An O atom (bonded to C, and to Ti of the surface) of intact adsorbed acetic acid on clean (101)-oriented anatase-type TiO<sub>2</sub> surface (coverage 0.86 per nm²) was studied in r2SCAN ΔSCF on r2SCAN+rVV10 geometries (remark: not checked against measurements), where its O 1s binding energy minus that of O bonded to C in gaseous AcOH equals -0.26 eV, its initial-state contribution to the O 1s core-level shift relative to O bonded to C in gas-phase AcOH equals 1.50 eV and its core-hole screening part of the O 1s CLS relative to O bonded to C in an isolated AcOH molecule equals -1.76 eV.

The metal with the most spin at an O vacancy holding one H (charge 0; with one electron trapped on metals) in amorphous gallium zinc oxide with an atomic Ga:Zn ratio of 1:5 was studied in LAK on r2SCAN geometries (remark: not checked against measurements; a learned potential made the glass; the isotropic part lacks core polarization; such forms are almost never the stable ones; most sites may ionize in a larger cell), where its isotropic ⁶⁷Zn hyperfine coupling, mean over 12 sites where that is Zn equals 409 MHz, its A<sub>iso</sub>(⁶⁷Zn), minimum over 12 sites where that is Zn equals 334 MHz, its max A<sub>iso</sub>(⁶⁷Zn) over 12 sites where that is Zn equals 656 MHz, its scatter (1σ) of the isotropic ⁶⁷Zn hyperfine coupling over 12 sites where that is Zn equals 96 MHz, its isotropic ⁶⁷Zn hyperfine coupling (mean over the 3 sites where it's bonded to 2 O) equals 541 MHz and its isotropic ⁶⁷Zn hyperfine coupling (mean over the 9 sites where it's bonded to 3 O) equals 364 MHz.

Within DD-PBE0 on HSE06 geometries, F<sub>N</sub>–Cd<sub>Ga</sub> in α-GaN (charge 0, spin 1/2, about C1 symmetry, nucleus: Cd with 3 N at 2.15 to 2.18 Å and 1 F at 2.36 Å, part of the defect, 3.13 Å from the atom with the most spin) (remark: this charge is never the stable one) is found to have an integrated spin magnetization in the atom's Voronoi volume of 0.109 electrons.

V<sub>Si</sub>–Zr<sub>Si</sub> in α-quartz SiO<sub>2</sub> in P3<sub>2</sub>21 (net spin 1 μB at charge +1 and 0 μB at charge 0) was studied in HSE06 (remark: from an extrapolated curve; such values missed their lab check), where its energy released on relaxing charge state +1 from the equilibrium geometry of charge state 0 to its own equals 1.48 eV and its Huang–Rhys S of the final charge state +1 after a vertical transition at the geometry of charge state 0 equals 56.

Within G0W0@ωB97X-D3(BJ)//ωB97X-D3(BJ), gaseous ZnMe2(NHMe2) (name: (dimethylamine)dimethylzinc) (remark: not checked against measurements) is found to have a binding energy of occupied level 2, counted from the highest, with levels of like energy grouped of 9.2 eV, a binding energy of occupied level 3, counted from the highest, with levels of like energy grouped of 11.4 eV, a binding energy of occupied level 4, counted from the highest, with levels of like energy grouped of 12.6 eV, a binding energy of occupied level 5, counted from the highest, with levels of like energy grouped of 12.9 eV, a binding energy of occupied level 6, counted from the highest, with levels of like energy grouped of 12.9 eV and a binding energy of occupied level 7, counted from the highest, with levels of like energy grouped of 13.9 eV.

Within transition-state theory on r2SCAN+rVV10, the reaction Ti-O + NH3 → Ti-NH2 + H-O of one molecule with one Ti-O bond in vitreous TiSi<sub>2</sub>O<sub>6</sub> (at one 2.18 Å bond picked for a low product, with the attacked Ti bonded to 6 O, and the leaving O to 3 Ti at angles of 92° and 98° to the bond) (remark: not checked against measurements; a learned potential made the glass; other bonds change too; the search is unsure in glasses with a metal; includes the molecule's move from another atom, where it may react more easily; no tunnelling or back reaction) is found to have a log10 of the rate constant in s⁻¹ from the pre-reaction complex at 400 °C of 5.0 and a log10 of the rate constant in s⁻¹ from the pre-reaction complex at 900 °C of 8.3.

Within HSE06 + one-dimensional multiphonon theory, V<sub>C</sub>–Al<sub>Si</sub> in 4H-SiC (on the hexagonal site of C and the quasi-cubic site of Si, net spin 1 μB at charge 0 and 0 μB at charge -1) (remark: the spin is unsure; other routes probably dominate; such values missed their lab check badly, and real capture can be far faster) is found to have a direct MPE hole capture cross section at 300 K (initial charge -1) of 3e-24 cm², a direct MPE hole capture cross section at 450 K (initial charge -1) of 2.1e-23 cm², a direct multiphonon hole capture coefficient at 300 K for the defect in charge state -1 of 2.8e-17 cm³/s and an E<sub>a</sub> of the hole-capture cross-section σ<sub>p</sub>(T) around 300 K (initial charge state q = -1) of 0.10 eV.

Within HSE06 on r2SCAN geometries, a Ga atom (bonded to 4 O; 3.17 Å from the defect) at an O vacancy with two H 3.4 and 5.8 Å away (charge +2; as one H on metal and a hydroxyl; the missing O was bonded to 2 Ga and 1 Zn; the metals nearest to the vacant site are Ga at 1.7 Å, Ga at 2.0 Å, Zn at 2.2 Å, Ga at 3.3 Å and Zn at 3.4 Å) in amorphous gallium zinc oxide with an atomic Ga:Zn ratio of 2:1 (remark: such values missed their lab check; a learned potential made the glass; includes a lasting rearrangement of the glass) is found to have a quadrupole interaction constant C_Q of the ⁷¹Ga nucleus of -12.2 MHz.